Computed values

MgGeP2 (P-4m2, No. 115), -1.5% uniaxial strain along [100], other dimensions held by SCAN -> calculated direct gap Eg,dir 0.510 eV; vs experiment: unstrained MgGeP2 (sphalerite, F-43m): band gap = 2.0 eV
NaGaO2 (R-3m, No. 166), +3% biaxial strain in the (0001) plane, other dimensions held by DD-RSH-CAM -> calculated direct gap Eg,dir 6.495 eV
YZnPO (R-3m, No. 166), +6.75% shear strain between [1-100] and [11-20] by HSE06 -> calculated direct gap Eg,dir 1.855 eV, total energy per atom referenced to zero strain 14.54 meV atom⁻¹, shear component of the stress tensor 4.169 GPa
Na2HgSe2 (I4/mmm, No. 139) by MN15 -> calculated direct gap Eg,dir 3.625 eV